stannite-type Cu2ZnGeTe4 ([110] axis strained uniaxially by -4.5%) was studied in HISS, where its mean atomic volume equals 26 A^3/atom.

Within DFT-r2SCAN, Sr2Li2SSeF2 (P4mm) is found to have a mean atomic volume of 18 A^3/atom.